At the DFT-HSE06 level, FeBi2HfO6 [P21/c] shows a largest single-site spin moment (m_max) of 3.591 Bohr magnetons.
According to DFT-HSE06, MgPbF6 [R-3] has a computed min. direct gap of 5.590 eV.
At the DFT-HSE06 level, the (100) surface of Ca2CrN3 [P-1] (14.1 Å film) shows a computed min. direct gap of 2.093 eV.
At the vdW-DF3-opt2 level, a sheet of BSe shows a valence band maximum below the vacuum level of 5.87 eV.
At the DFT-PBEsol level, MnFe2Si [Fm-3m] shows a D(E) averaged from about 0.4 eV below to about 0.4 eV above E_F of 0.820 states/eV per atom, a spin polarization near the Fermi level of 84.21 % and a largest single-site spin moment (m_max) of 2.427 Bohr magnetons.
According to BEEF-vdW, Li2O [Pnma] has a computed largest E_g near the Fermi energy of 6.011 eV and a computed E_LUMO − E_HOMO of 6.011 eV. In experiments on Li2O (Fm-3m), the band gap is 8.0 eV (single crystal).
At the DFT-PBEsol level, a CdGa2SnO6(001) slab [C2/c] (11.1 Å film) shows a surface energy of 1.10 J/m².
According to DFT (LDA), a monoclinic GeO2(001) slab (9.6 Å film) has an E_vac − E_CBM of 5.73 eV.
According to DFT-HSE06, the (100) surface of CsRbBi2S4 [C2] (11.8 Å film) has a computed min. direct gap of 2.732 eV.
According to DFT-HSE06, a Mg4ZnSn3(110) slab [P4/mmm] (6.8 Å film) has a WF of 3.98 eV.
At the HSE06+D3(BJ) level, a sheet of Hf3Te2 [I4/mmm] (1 layer) shows a WF of 4.02 eV.
According to MN15-L, an Al-for-Pt substitution (site 5 of 5) in TaPt14Cu [P4/mmm] (7.14% Al) has a D(E) averaged from about 0.4 eV below to about 0.4 eV above E_F of 0.735 states/eV per atom.